Q: What does r²SCAN give for monoclinic La2Ag2As3 [C2/m, #12]?
A: The formation energy is -1.02 eV/atom.

Task: estimate the r²SCAN result for rhombohedral UPuN2 [R-3m, #166].
Answer: electrons per atom (filled shells, U 6d) 1.9, band centre from the Fermi level (filled shells, U 6d) -3.20 eV, electrons per atom (filled shells, U 5f) 2.7, band centre from the Fermi level (filled shells, U 5f) -1.04 eV, electrons per atom (filled shells, Pu 6d) 1.7 and band centre from the Fermi level (filled shells, Pu 6d) -2.57 eV

Task: estimate the HSE06 result for monoclinic CrTcF6 [C2/m, #12].
Answer: calculated band gap 1.65 eV

Task: estimate the r2SCAN+rVV10 shifted to the HSE06 gap result for triclinic CuC10N2H6I4Cl2 [P-1, #2].
Answer: onset of direct absorption at 1 per μm 3.04 eV, calculated onset above band gap 0.34 eV, onset of direct absorption at 10 per μm 4.48 eV, direct absorption at 589 nm 0.00 per μm and efficiency of an ideal solar cell 0.5 μm thick by direct absorption 3.6 %

Q: What does r²SCAN give for orthorhombic MoRhSi [Pnma, #62]?
A: The nearest neighbours (Rh–Si) is 2.35 Å and the nearest neighbours (Mo–Si) is 2.55 Å.

Q: What does r²SCAN give for orthorhombic Ce3Ni2Sn7 [Cmmm, #65]?
A: The nearest neighbours (Ni–Sn) is 2.49 Å and the nearest neighbours (Ce–Sn) is 3.25 Å.

Q: What does r2SCAN+rVV10 give for monoclinic CsTl2NpBr8 [P2/m, #10]?
A: The formation energy is -1.31 eV/atom.

Task: estimate the r²SCAN result for orthorhombic Co2Rh3Ir3 [Immm, #71].
Answer: states at the Fermi level per eV per atom of its element (Co 3d) 1.02, states at the Fermi level per eV per atom of its element (Rh 4d) 0.88 and states at the Fermi level per eV per atom of its element (Ir 5d) 0.86